[DFT (r2SCAN)] Ca5CdO6 in P2/m: lattice parameter a = 5.867 Å, b = 3.395 Å, c = 8.282 Å, crystallographic density Dx = 4.115 g cm⁻³, average nearest-neighbor distance = 2.385 Å, average nearest-neighbor distance around Cd (CN = 6) = 2.409 Å